{"formula": "monoclinic AgCrSe4", "sg": "P2/m", "xc": "GAM", "E_f [eV atom⁻¹]": -0.01}
{"formula": "AgAu5In2", "sg": "I4/mmm", "xc": "PET-MAD-S 1.6 (machine-learned potential)", "E_f [eV atom⁻¹]": -0.10}
{"formula": "hexagonal Ga2Pt3Sr", "sg": "P6/mmm", "xc": "MS1", "E_f [eV atom⁻¹]": -0.93}
{"formula": "trigonal InAgTe2", "sg": "P3m1", "measured": "InAgTe2 (I-42d): formation enthalpy -123 kJ/mol", "xc": "HSE06", "remark": "doubtful: it includes the strain energy of another functional's geometry", "E_f [eV atom⁻¹]": -0.34}
{"formula": "trigonal Au9Pd2Li", "sg": "P-3m1", "xc": "OFR2", "E_f [eV atom⁻¹]": -0.17}
{"formula": "InAl3P3N", "sg": "P3m1", "xc": "rVV10", "E_f [eV atom⁻¹]": -0.47}
{"formula": "orthorhombic SnHgCu2Te2Se2", "sg": "Fmm2", "xc": "r2SCAN+SOC", "E_f [eV atom⁻¹]": -0.25}
{"formula": "orthorhombic W2CSi", "sg": "Pmm2", "xc": "LDA", "E_f [eV atom⁻¹]": 0.05}
{"formula": "tetragonal CoRuBaAs2", "sg": "I-4m2", "xc": "LDA", "E_f [eV atom⁻¹]": -0.68}
{"formula": "tetragonal V2Ba2Se2OF2", "sg": "I4/mmm", "xc": "PBEsol", "remark": "not the ground state; doubtful: it relaxed to a cell whose proportions differ from the given one's by over 8%", "E_f [eV atom⁻¹]": -2.27}
{"formula": "trigonal SnAl2BaO6", "sg": "P-3m1", "xc": "r2SCAN+rVV10", "remark": "doubtful: it includes the strain energy of another functional's geometry", "E_f [eV atom⁻¹]": -2.60}
{"formula": "tetragonal TiSc2GeN", "sg": "P4/mmm", "xc": "r2SCAN", "remark": "doubtful: a missing or small moment may come from starting with too little spin, or none", "E_f [eV atom⁻¹]": -1.19}
{"formula": "monoclinic ordered Sr2Mg0.5Cd0.5PAs", "sg": "Pm", "xc": "LDA", "E_f [eV atom⁻¹]": -0.97}
{"formula": "monoclinic Zn2MgCaBa2Se6", "sg": "C2/m", "xc": "WC", "remark": "doubtful: it includes the strain energy of another functional's geometry", "E_f [eV atom⁻¹]": -1.46}
{"formula": "hexagonal SrCa2Cl6", "sg": "P-62m", "xc": "r2SCAN+SOC", "E_f [eV atom⁻¹]": -2.72}
{"formula": "Mg2SiSe4", "sg": "I-42m", "xc": "r2SCAN+SOC", "E_f [eV atom⁻¹]": -1.05}